{"compound": "ordered Hf0.5Zr0.5O2", "space_group": "P21", "system": "cobalt interstitial, ordered alloy", "method": "DD-RSH-CAM", "remark": "a lower state may be missing; this method missed its lab check on levels", "PL band width W(300 K) for hole capture by the +1 state [eV]": 0.69}
{"compound": "ordered Mg0.5Zn0.5Se", "space_group": "P-4m2", "system": "molybdenum interstitial, ordered alloy", "method": "HSE06", "remark": "a lower state may be missing; this method missed its lab check on levels", "PL band width W(300 K) for hole capture by the +1 state [eV]": 0.31}
{"compound": "silicon carbodiimide nitride", "space_group": "Aea2", "system": "scandium on the silicon site", "method": "HSE06", "remark": "not checked against measurements", "luminescence band width at 300 K for capture of an electron by the defect with charge 0 [eV]": 0.54}
{"compound": "Mg3CdTe4", "space_group": "P-43m", "system": "interstitial Cr, an ordered alloy", "method": "HSE06", "remark": "a lower state may be missing; this method missed its lab check on levels", "luminescence band width at 300 K for capture of an electron by the defect with charge +2 [eV]": 0.29}
{"compound": "luzonite Ga0.75Al0.25As", "system": "titanium on the aluminum site, ordered alloy", "method": "DD-RSH-CAM", "remark": "this method missed its lab check on levels", "PL band width W(300 K) for hole capture by the -1 state [eV]": 0.19}
{"compound": "rutile germanium dioxide", "system": "vanadium on the germanium site", "method": "HSE06", "remark": "this method missed its lab check on levels", "PL band width W(300 K) for hole capture by the -1 state [eV]": 0.68}
{"compound": "zircon-type ZrSiO4", "system": "palladium on the zirconium site", "method": "DD-RSH-CAM", "luminescence band width at 300 K for capture of an electron by the defect with charge -1 [eV]": 0.86}